First-principles data

r²SCAN gives tetragonal ZnTi (P4/nmm, no. 129) (on the lattice of TiAg) (remark: doubtful) an average Fermi velocity of 2.788 10⁵ m/s. PBEsol predicts that tetragonal AlGa2Zr (P4/mmm, no. 123) (remark: doubtful) has an average Fermi velocity of 6.889 10⁵ m/s. N12-SX predicts that Cu3Cd (Pm-3m) (on the lattice of Au3Cd) (remark: doubtful) has an average Fermi velocity of 14.42 10⁵ m/s. r2SCAN-L gives tetragonal AlAg (I4_1/amd, no. 141) (remark: doubtful) an average Fermi velocity of 8.958 10⁵ m/s. LDA gives Zr3Zn (Pm-3m) (remark: doubtful) an average Fermi velocity of 3.141 10⁵ m/s. PBEsol predicts that HfLi (P4/nmm) (remark: doubtful) has an average Fermi velocity of 3.572 10⁵ m/s. r²SCAN predicts that alpha-Ta2C (P-3m1) (remark: doubtful) has an average Fermi velocity of 4.579 10⁵ m/s. r²SCAN gives tetragonal InCuSn2 (P4/mmm, no. 123) (remark: doubtful) an average Fermi velocity of 10.57 10⁵ m/s. AM05 predicts that TiIr (Pm-3m) (remark: doubtful) has an average Fermi velocity of 2.990 10⁵ m/s. HSEsol predicts that cubic PdAuCa2 (Fm-3m, no. 225) (remark: doubtful) has an average Fermi velocity of 8.076 10⁵ m/s. PBEsol gives tetragonal GaPd2Mg (P4/mmm, no. 123) (remark: doubtful) an average Fermi velocity of 7.531 10⁵ m/s. HSE06 predicts that tetragonal ZnScMg2 (P4mm, no. 99) (remark: doubtful) has an average Fermi velocity of 6.259 10⁵ m/s. PBEsol gives orthorhombic TaHf2N (Cmmm, no. 65) (on the lattice of Hf2ZrN) (remark: doubtful) an average Fermi velocity of 3.579 10⁵ m/s. vdW-DF-cx gives BaCu3 (R-3m) (on the lattice of BaPt3) (remark: doubtful) an average Fermi velocity of 5.552 10⁵ m/s. r2SCAN-L gives orthorhombic MgZr3 (Pmmm, no. 47) (remark: doubtful) an average Fermi velocity of 2.198 10⁵ m/s. LDA+SOC gives tetragonal Pb2ZnZr (P4/mmm, no. 123) (at 1.5 GPa) (remark: doubtful) an average Fermi velocity of 5.186 10⁵ m/s. r²SCAN predicts that rhombohedral ordered BaGa0.5Al0.5 (R3m, no. 160) (+4.5% biaxial strain in the (0001) plane) (remark: doubtful) has an average Fermi velocity of 2.527 10⁵ m/s. HSE06 predicts that tetragonal AuSr2 (I4/mmm, no. 139) has an average Fermi velocity of 5.346 10⁵ m/s, a shear modulus (VRH average) of 10.90 GPa, an E_Hill of 28.10 GPa, an elastic stiffness coefficient c11 of 46.26 GPa, an elastic stiffness coefficient c12 of 14.32 GPa and an elastic stiffness coefficient c13 of 11.38 GPa. PBEsol predicts that tetragonal ordered PdIn0.5Al0.5 (P4/mmm, no. 123) (remark: doubtful) has an average Fermi velocity of 8.044 10⁵ m/s. r²SCAN gives tetragonal Ni2RuW (P4/mmm, no. 123) (remark: doubtful) an average Fermi velocity of 2.813 10⁵ m/s. HSE06 gives TaGa (Cmmm) an average Fermi velocity of 5.782 10⁵ m/s. WC gives rhombohedral GaAuCaBa (R3m, no. 160) (on the lattice of BaCaIrGa) (remark: doubtful) an average Fermi velocity of 3.106 10⁵ m/s. rVV10 gives LaBr2 (R3m) (+1.2% biaxial strain in the (0001) plane) an average Fermi velocity of 1.013 10⁵ m/s, an energy relative to the unstrained structure of 1.737 meV atom⁻¹ and a mean in-plane stress (negative in compression) of 0.604 GPa. PBEsol gives tetragonal AuTiZr2 (P4/mmm, no. 123) (on the lattice of Zr2TiCu) (remark: doubtful) an average Fermi velocity of 2.761 10⁵ m/s. r²SCAN gives cubic AgPd3 (Pm-3m, no. 221) (remark: doubtful) an average Fermi velocity of 3.096 10⁵ m/s. HSEsol predicts that cubic RhMoTaTi (F-43m, no. 216) has an average Fermi velocity of 3.492 10⁵ m/s. PBEsol predicts that tetragonal SnIn (P4/mmm, no. 123) (remark: doubtful) has an average Fermi velocity of 12.05 10⁵ m/s. WC predicts that cubic FeCrNb2 (Fm-3m, no. 225) (remark: doubtful) has an average Fermi velocity of 2.773 10⁵ m/s. OFR2 gives tetragonal ZnPt2Hf (P4/mmm, no. 123) (remark: doubtful) an average Fermi velocity of 4.388 10⁵ m/s. PBEsol gives tetragonal RhTiHf2 (P4/mmm, no. 123) (remark: doubtful) an average Fermi velocity of 2.595 10⁵ m/s. LDA predicts that CuAg3 (P-6m2) (remark: doubtful) has an average Fermi velocity of 12.11 10⁵ m/s. LDA predicts that tetragonal ordered Mg0.5Zn0.5Pt (P4/mmm, no. 123) (remark: doubtful) has an average Fermi velocity of 8.382 10⁵ m/s.